## BaLaMgTaO₆ in P2₁/m
DFT-HSE06 results
calculated minimum direct band gap: 5.67 eV

## PbFCl-type BaIF
r2SCAN+rVV10 results
calculated minimum direct band gap: 4.40 eV

## Ga4B9N9S4 in R-3m
DFT-HSE06 results
calculated minimum direct band gap: 2.49 eV

## AgIn₂Te₃I in Cm
DFT-HSE06 results
calculated minimum direct band gap: 1.27 eV